Calculated properties

Task: estimate the PBEsol + Boltzmann transport result for Cu2HfIn (Fm-3m) (remark: the same calculation in r2SCAN missed its lab check).
Answer: ρph(295 K) 12.7 micro-ohm cm, ρph(373 K) 16.2 micro-ohm cm and ρph(673 K) 29.5 micro-ohm cm